Simulation summary

the reaction MoF5* → MoF4* + F* on Si-terminated tetragonal MoSi2(112) precovered with 19.4 Mo per nm², 1.24 nm² cell by optB88-vdW//rev-vdW-DF2 (remark: the same calculation in rev-vdW-DF2 missed its lab check on clean surfaces' barriers; the surface itself rearranges; the barrier may be far too high, as the top wasn't joined to the reactant; no saddle, as the path falls straight to the products; further bonds break past the saddle) -> maximum energy along the proposed reaction path, relative to the gas-phase reactant -5.65 eV
Ru(CH2CHCHCH2)(CO)3(ads) → Ru(CO)3(ads) + CH2CHCHCH2(ads) on H-covered Ru(0001), initial H coverage 10.1 atoms nm⁻², lateral cell area: 1.59 nm² by optB88-vdW//rev-vdW-DF2 (remark: the same calculation in rev-vdW-DF2 missed its lab check on clean surfaces' barriers; the barrier may be too high, as the path starts above the reactants' lowest state; the search may have missed a lower arrangement of the layer; no saddle was found on the path) -> maximum energy along the proposed reaction path, relative to the gas-phase reactant -2.50 eV, adsorbate-induced change in the proposed pathway's maximum energy with respect to the clean surface (gas reference) 1.22 eV
reaction Co(tmeda)Cl2* → Co(tmeda)Cl* + Cl* on Si-terminated CoSi2(111) precovered with 8.1 H per nm², 1.49 nm² cell, tmeda: tetramethylethylenediamine by optB88-vdW//rev-vdW-DF2 (remark: the same calculation in rev-vdW-DF2 missed its lab check on clean surfaces' barriers; the layer has a lower arrangement that the search missed; the barrier may be far too high, as the path may not begin at the reactant's lowest pose; the barrier may be far too high, as the top wasn't joined to the reactant; no saddle, as the path falls straight to the products) -> maximum energy along the proposed reaction path, relative to the gas-phase reactant -2.41 eV
reaction TiCpCl3* → TiCpCl2* + Cl* on Si-terminated C54-TiSi2(111) precovered with 8.8 Cl per nm², lateral cell area: 1.36 nm² by rev-vdW-DF2 (remark: this method missed its lab check on clean surfaces' barriers; the layer has a lower arrangement that the search missed; the surface itself rearranges; counts from the reactant's rearranged layer; the top may be too high, as its layer is in a higher form than the reactant's; the search may have missed a lower arrangement of the layer; may include a further rebuilding of the surface; no saddle, and the path may rise further) -> maximum energy along the proposed reaction path, relative to the gas-phase reactant 1.37 eV